Calculated properties

monoclinic PbRuO3 in P21/m, at 4 GPa | rVV10 | theoretical band gap: 0.28 eV